Computed values

monoclinic HfO2 [P21/c], Ta–Ca defect pair (Ta_Hf–Ca_Hf), charge 0, spin 1/2, about C1 symmetry, nucleus: O with 1 O at 2.12 Å and 4 Hf at 2.21 to 2.36 Å, 2.12 Å from the atom with the most spin
functional: HSE06
remark: this charge is never the stable one
PAW-sphere p spin population of the atom: 0.314 electrons